DFT results

bare Cu(111) surface, surface Cu atom (bonded to H and 9 Cu; 0.1 Å above the adsorbate-free surface's top heavy atom; one of 3 alike) beside the adsorbed product of the step H2O → OH* + H* (H2O dissociates at a bond to H), coverage 1.14 × 10¹⁴ cm⁻² by RPBE ΔSCF on r²SCAN+rVV10 geometries (remark: the product may have lower forms) → binding energy of the Cu 2p3/2 photoemission line (zero at the Fermi level, calibrated using one measured line) 932.70 eV, ΔEB(Cu 2p3/2) relative to the substrate line -0.11 eV